crystal; functional; field gradient Vzz (Co) [×10²¹ V/m²]; field gradient's asymmetry (Co); quadrupole coupling size (Co) [MHz]; highest NQR line (Co) [MHz]
ErCoO3 perovskite; r2SCAN+U; -1.74; 0.96; 17.6; 3.40